We ran DFT-PBEsol on ZnSiPAs [Cc] and found that its directional harmonic mean hole mass ⟨1/mh*⟩⁻¹ is 0.210 m₀.
We ran DFT-PBE on an ultrathin sheet of Hf2 O1 S5 Sn1 and found that its directional harmonic mean hole mass ⟨1/mh*⟩⁻¹ is 0.339 m₀.
When ordered CdInAl₀.₅Ga₀.₅O₄ [C2/m] is calculated with DFT-PBE (remark: doubtful), the directional harmonic mean hole mass ⟨1/mh*⟩⁻¹ is 1.440 m₀.
When Sc3Ga2Al3N8 [Pm] is calculated with mBJ (remark: doubtful), the directional harmonic mean hole mass ⟨1/mh*⟩⁻¹ is 4.096 m₀.